Calculated properties

Formula  System  Theory  Remark  Result
the reaction Ni(CH2CHCH2)2* → Ni(CH2CHCH2)(CH2CHCH)* + H* on Ni/Si-terminated NiSi(111) precovered with 1.7 CH2CHCH2 per nm²  1.16 nm² cell  RPBE//rev-vdW-DF2  the layer rearranges into a higher form than its reference, and a lower one may exist  activation barrier relative to the adsorbed reactant 0.77 eV; transition-state level on the energy profile, with the gas-phase reactant as zero 0.38 eV
reaction Ru(CH3C(CH2)CC(CH2)CH3)(dmpd)* → Ru(dmpd)* + CH3C(CH2)CC(CH2)CH3* on Ru(10-11)  dmpd: 2,4-dimethylpentadienyl  optB88-vdW//rev-vdW-DF2  the same calculation in rev-vdW-DF2 missed its lab check; close to its periodic image, so may depend on the cell's size  activation barrier relative to the adsorbed reactant 0.56 eV
reaction Rh(EtCp)(chd)* → Rh(EtCp)* + chd* on Rh(111) precovered with 1.3 (EtCp) per nm²  1.57 nm² cell, chd: 1,3-cyclohexadiene  optB88-vdW//rev-vdW-DF2  the same calculation in rev-vdW-DF2 missed its lab check on clean surfaces' barriers; a lower path may have been missed; only an estimate, as no saddle converged  activation barrier relative to the adsorbed reactant 2.62 eV; transition-state level on the energy profile, with the gas-phase reactant as zero 1.29 eV
formation of surface-bound Al(CH3)2 and acac fragments from Al(acac)(CH3)2 adsorbed on the Al/Ru-terminated (110) facet of RuAl  acac: acetylacetonate  rev-vdW-DF2  this method missed its lab check  activation barrier relative to the adsorbed reactant 1.34 eV; transition-state level on the energy profile, with the gas-phase reactant as zero -1.07 eV